compound & symmetry & case & functional & remark & result \\
\hline
tetragonal SrCuO$_2$ & - & gadolinium-on-strontium substitution ($\mathrm{Gd_{Sr}}$), 1-in-8 replacement & HSE06 & - & density of states within about 0.4 eV of the Fermi energy 0.078 states/eV per atom; spin polarisation in the vicinity of the Fermi level -95.83 %; total spin magnetic moment of the cell 14 Bohr magnetons; highest spin magnetic moment among all atomic sites 6.954 Bohr magnetons \\
MgIrNiGa & F$\bar{4}$3m, cubic & palladium-on-nickel substitution ($\mathrm{Pd_{Ni}}$), 1-in-8 replacement & HSE06 & - & density of states within about 0.4 eV of the Fermi energy 0.314 states/eV per atom \\
AgInBi & F$\bar{4}$3m, cubic & neutral silver antisite on the indium site ($\mathrm{Ag_{In}}$), periodic cell with 24 atoms & r2SCAN+D3(BJ)-ATM+SOC & doubtful & density of states within about 0.4 eV of the Fermi energy 0.406 states/eV per atom \\
Ti$_3$MoCo$_2$ & P4/mmm, tetragonal & - & WC & - & density of states within about 0.4 eV of the Fermi energy 0.946 states/eV per atom \\
TiTaNi$_2$Si$_4$ & Pmm2, orthorhombic & - & HSE06 & - & density of states within about 0.4 eV of the Fermi energy 0.453 states/eV per atom; frequency of the highest optical mode at Γ in the computed cell 403.4 cm-1 \\
ScMn$_4$Al$_8$ & C2/m, monoclinic & thallium-on-aluminum substitution ($\mathrm{Tl_{Al}}$) (12-fold site), 1-in-16 replacement & HSE06 & - & density of states within about 0.4 eV of the Fermi energy 0.330 states/eV per atom \\
ZnPb$_3$S$_4$ & Pm$\bar{3}$m, cubic & - & MN15-L & - & density of states within about 0.4 eV of the Fermi energy 0.122 states/eV per atom \\
Nb4Ru4CN3 & I4mm & - & GGA-PBEsol & - & density of states within about 0.4 eV of the Fermi energy 0.677 states/eV per atom; G$_H$ 165.3 GPa; E$_{Hill}$ 420.3 GPa; frequency of the highest optical mode at Γ in the computed cell 695.2 cm-1; mixing energy relative to NbRuN and NbRuC in the P4/nmm structure 1.794 meV/atom; Voigt-Reuss-Hill Poisson ratio ν$_{VRH}$ 0.272 \\
Fe$_{13}$CoIr$_2$ & P4/mmm, tetragonal & - & r²SCAN & - & density of states within about 0.4 eV of the Fermi energy 0.559 states/eV per atom; spin polarisation in the vicinity of the Fermi level -32.96 %; G$_H$ 92.71 GPa; E$_{Hill}$ 241.4 GPa; elastic tensor component C$_{11}$ 287.5 GPa; elastic tensor component C$_{12}$ 164.9 GPa \\
LaYAgAl & F$\bar{4}$3m, cubic & neutral lanthanum vacancy ($\mathrm{V_{La}}$), periodic cell with 32 atoms & N12 & - & density of states within about 0.4 eV of the Fermi energy 0.883 states/eV per atom \\
SrMg7Al5 & Cm & neutral He interstitial, 26-atom cell & r²SCAN & - & density of states within about 0.4 eV of the Fermi energy 0.361 states/eV per atom \\
Ta2Nb2MoSe10 & Cm & - & HSE06+D3(BJ) & - & density of states within about 0.4 eV of the Fermi energy 0.464 states/eV per atom \\
Au$_8$Al$_3$ & R$\bar{3}$c, rhombohedral & silicon-on-aluminum substitution ($\mathrm{Si_{Al}}$) (site 3 of 3), 1-in-12 replacement & GGA-PBEsol & - & density of states within about 0.4 eV of the Fermi energy 0.199 states/eV per atom \\
B2 PtAl & Pm$\bar{3}$m, cubic & - & r²SCAN & doubtful & density of states within about 0.4 eV of the Fermi energy 0.326 states/eV per atom \\
ordered Sn$_{0.125}$Ge$_{0.75}$Si$_{0.125}$ & Cm, monoclinic & antimony-on-germanium substitution ($\mathrm{Sb_{Ge}}$) (site 4 of 12), 1-in-36 replacement & HSE12 & - & density of states within about 0.4 eV of the Fermi energy 0.110 states/eV per atom \\
Nb$_3$Te$_2$ & I4/mmm, tetragonal & - & vdW-DF3-opt1 & - & density of states within about 0.4 eV of the Fermi energy 0.575 states/eV per atom \\
ordered Mg$_{0.25}$Cd$_{0.75}$Te & Pm$\bar{3}$m, cubic & - & PBEsol+SOC & - & density of states within about 0.4 eV of the Fermi energy 0.408 states/eV per atom; mixing energy relative to CdTe and MgTe in the Fm$\bar{3}$m structure 8.251 meV/atom \\
Hf$_4$PtAu$_7$Al$_4$ & Imm2, orthorhombic & intermediate pair configuration & r²SCAN & - & density of states within about 0.4 eV of the Fermi energy 0.272 states/eV per atom \\
La$_3$PdCu$_3$ & C2, monoclinic & barium-on-lanthanum substitution ($\mathrm{Ba_{La}}$) (12-fold site), 1-in-15 replacement & HSE12s & - & density of states within about 0.4 eV of the Fermi energy 0.697 states/eV per atom \\
RuPt$_2$NiAl$_4$ & I4/mmm, tetragonal & - & SOGGA & - & density of states within about 0.4 eV of the Fermi energy 0.347 states/eV per atom \\
Fe2P-type Pd$_2$Ge & - & bismuth-on-germanium substitution ($\mathrm{Bi_{Ge}}$) (site 1 of 2), Bi doping level: 5.56% & HSE06 & - & density of states within about 0.4 eV of the Fermi energy 0.170 states/eV per atom \\
MgHg$_2$Hf$_3$Ti$_3$Ag$_3$ & Cmm2, orthorhombic & - & r²SCAN & - & density of states within about 0.4 eV of the Fermi energy 0.566 states/eV per atom; G$_H$ 46.18 GPa; E$_{Hill}$ 120.7 GPa; frequency of the highest optical mode at Γ in the computed cell 254.7 cm-1; mixing energy relative to MgHfTiAg and HgHfTiAg in the P4mm structure -21.54 meV/atom; Voigt-Reuss-Hill Poisson ratio ν$_{VRH}$ 0.306 \\
CaRuZn & C2/m, monoclinic & lanthanum-on-calcium substitution ($\mathrm{La_{Ca}}$), 1-in-12 replacement & GGA-PBEsol & - & density of states within about 0.4 eV of the Fermi energy 0.649 states/eV per atom \\
ordered RhGa$_{0.25}$Al$_{0.75}$ & P4/mmm, tetragonal & ruthenium-on-rhodium substitution ($\mathrm{Ru_{Rh}}$), 1-in-16 replacement & GGA-PBEsol & - & density of states within about 0.4 eV of the Fermi energy 0.286 states/eV per atom \\